Compound & Symmetry & Theory & Result \\
\hline
orthorhombic ordered KTe$_{0.5}$Se$_{0.5}$ & Pnma, no. 62 & r2SCAN+rVV10 & electron occupation of the 3p subshell per potassium atom 6.0; occupied K 3p band center relative to the valence band maximum -14.06 eV; electron occupation of the 5s subshell per tellurium atom 1.9; occupied Te 5s band center relative to the valence band maximum -10.07 eV; electron occupation of the 5p subshell per tellurium atom 4.6; occupied Te 5p band center relative to the valence band maximum -1.72 eV \\
orthorhombic CoNiCuSe$_4$ & Imma, no. 74 & r2SCAN & size of the Ni NMR quadrupolar coupling C$_Q$ 8.44 MHz; highest ν$_{NQR}$(Ni) 4.25 MHz; EFG V$_{zz}$ (Co) -2.40 ×10²¹ V/m²; EFG asymmetry parameter η at the Co site 0.18; size of the Co NMR quadrupolar coupling C$_Q$ 24.3 MHz; highest ν$_{NQR}$(Co) 5.20 MHz \\